Computed values

DFT (r2SCAN) gives the (0001) surface of Ti4AlSnB3N (P-6m2, hexagonal) a surface energy per unit area of 0.31 J/m^2.
r2SCAN+rVV10 gives the (001) surface of Cd14GeTe16 (I-42m, tetragonal) a surface energy per unit area of 0.44 J/m^2.
DFT (r2SCAN) gives the (100) surface of Zr7Ni2As8 (Pm, monoclinic) (nonmagnetic calculation) a surface energy per unit area of 1.16 J/m^2.
DFT (r2SCAN) gives the (112) surface of Ni3Ru2Al6 (Immm) (no spin) a surface energy per unit area of 2.14 J/m^2.
r2SCAN+rVV10 predicts that the (110) surface of Zr15Ag2Hg2Sb (P4_2/m, tetragonal) has a surface energy per unit area of 2.01 J/m^2.
DFT (r2SCAN) gives the (113) surface of FeGeSi30 (P1, triclinic) (nonmagnetic calculation) (remark: may be polar) a surface energy per unit area of 1.55 J/m^2.
r2SCAN+rVV10 predicts that the (011) surface of Na4TeO5 (P-1, triclinic) has a surface energy per unit area of 0.89 J/m^2.
r2SCAN+rVV10 gives the (0001) surface of Si2C2H (P3m1, trigonal) a surface energy per unit area of 0.17 J/m^2.
DFT (r2SCAN) predicts that the (10-10) surface of LaSeF (lanthanum fluoride selenide) (P6_3/mmc, hexagonal) has a surface energy per unit area of 0.61 J/m^2.
r2SCAN+rVV10 predicts that the (001) surface of ZnNiP2S6 (P2/m) has a surface energy per unit area of 0.15 J/m^2.
DFT (r2SCAN) gives the (01-12) surface of YFe3 (R-3m) a surface energy per unit area of 1.69 J/m^2.
DFT (r2SCAN) gives the (101) surface of MnP-type palladium monogermanide (Pnma, orthorhombic) a surface energy per unit area of 1.20 J/m^2.
DFT (r2SCAN) predicts that the (110) surface of Ti4Co7Si4 (P-43m, cubic) has a surface energy per unit area of 2.35 J/m^2.
DFT (r2SCAN) gives the (112) surface of KRh2P2 (I4/mmm) a surface energy per unit area of 0.98 J/m^2.
r2SCAN+rVV10 predicts that the (10-11) surface of LaGe2 (lanthanum digermanide) (P6/mmm, hexagonal) has a surface energy per unit area of 0.71 J/m^2.
DFT (r2SCAN) predicts that the (010) surface of Re2O7 (Cmc21) (remark: perhaps lowered by a distortion) has a surface energy per unit area of 0.09 J/m^2.
r2SCAN+rVV10 gives the (211) surface of Ag2HgSnTe4 (I-42m) a surface energy per unit area of 0.40 J/m^2.
DFT (r2SCAN) predicts that the (100) surface of La3Al2B3O12 (Ia-3d, cubic) (remark: perhaps lowered by a distortion) has a surface energy per unit area of 1.08 J/m^2.
r2SCAN+rVV10 gives the (001) surface of Rb7Ce4GdS12 (P2/m) a surface energy per unit area of 0.55 J/m^2.
DFT-PBEsol predicts that the (100) surface of ScTiTaOs4Al (P4/mmm, tetragonal) has a surface energy per unit area of 2.85 J/m^2.
r2SCAN+rVV10 predicts that the (107) surface of ZrTe (I41md) has a surface energy per unit area of 1.40 J/m^2.
DFT (r2SCAN) gives the (111) surface of Sc2NiGa (Fm-3m, cubic) a surface energy per unit area of 1.45 J/m^2.
DFT (r2SCAN) gives the (210) surface of ordered Ga0.75Al0.25P (P-43m, cubic) a surface energy per unit area of 1.16 J/m^2.
r2SCAN+rVV10 predicts that the (101) surface of AcSCl (Pnma, orthorhombic) has a surface energy per unit area of 0.65 J/m^2.